Computed values

transition-state theory on ωB97M-V//r2SCAN+rVV10 run on amorphous SiO2 with 4.1 OH per nm², reaction [CHO2]* + Ru(tmm)(CO)3 → [CHO2]Ru(tmm)(CO)2* + CO (Ru(tmm)(CO)3 = tricarbonyl(trimethylenemethane)ruthenium) at a full inhibitor layer of HCOOH (bound by HCOOH + OH* → CHO2* + H2O; 4.1 per nm²), 1.45 nm² cell, gas at 10 Pa (remark: not checked against measurements; an unconfirmed saddle; one patch of a glass that a learned potential made; the separated products may be too high; the slab has a lower form; with estimated vibrations) finished: log10 of net reaction events per site per second at 150 °C, disregarding competing reactions = -16.9, log10 of net reaction events per site per second at 250 °C, disregarding competing reactions = -14.0, log10 of net reaction events per site per second at 350 °C, disregarding competing reactions = -12.0